Computed values

NbRhIr₂ [P4/mmm] by PBEsol => compression modulus 327 GPa
In₃GaSbPAs₂ [Cm] by LDA => compression modulus 59 GPa
HfCrPt₄ [Pmmm] by r²SCAN (remark: not the ground state; doubtful) => compression modulus 201 GPa
Mg4MnSe2Te3 [Imm2] by PET-OMat-S (machine-learned potential) (remark: not the ground state) => compression modulus 39 GPa
xenotime-type lutetium arsenate by PBEsol => compression modulus 147 GPa
KGeO₆I [P312] by PBEsol => compression modulus 59 GPa
CsInSe [Cmcm] by PBEsol => compression modulus 22 GPa
In₂Ga₄Sb₅P [Cm] by PBEsol => compression modulus 51 GPa
Zr6Ge2Al [P-62m] by PBEsol => compression modulus 119 GPa
SrSnC [P4/nmm] by PBEsol => compression modulus 53 GPa
MgZnGa [P6₃/mmc] by HSE06 => compression modulus 56 GPa
AlB₆N₄P₃ [R3m] by PBEsol => compression modulus 208 GPa
W₂RuPt [P4/mmm] by LDA => compression modulus 352 GPa
In₅As₃S₂O [Pmm2] by PBEsol => compression modulus 37 GPa
BaFeSeO6 [P312] by SevenNet-l3i5 (machine-learned potential) => compression modulus 85 GPa
MgRuCuSn [F-43m] by HSE03 => compression modulus 130 GPa
lead metaniobate (PbNb₂O₆) [C2/m] by PBEsol => compression modulus 96 GPa
K₂LuInO₄ [P2/m] by PBEsol => compression modulus 94 GPa
Hf₂CP [P6₃/mmc] by PBEsol => compression modulus 194 GPa
Sc₂NS [P6₃/mmc] by PET-OMat-S (machine-learned potential) => compression modulus 134 GPa
LaIr₂B₂N [I4/mmm] by HSE03 => compression modulus 246 GPa
LaCo₂In₂B [P4/mmm] by PBEsol => compression modulus 117 GPa
LiSeSbS [Pm] by r²SCAN => compression modulus 26 GPa
Ca₂PdH₄ [I4/mmm] by HSE06 => compression modulus 48 GPa